| Crystal | Symmetry | Functional | Remark | ε∞ (isotropic average) | Directionally averaged long-wavelength refractive index |
|---|---|---|---|---|---|
| Pb2Mg2SeSTe2 | Pm, no. 6 | GGA-PBEsol | doubtful | 12.45 | 3.528 |
| NaCd2InS4 | I-42m, no. 121 | GGA-PBEsol | - | 5.468 | 2.338 |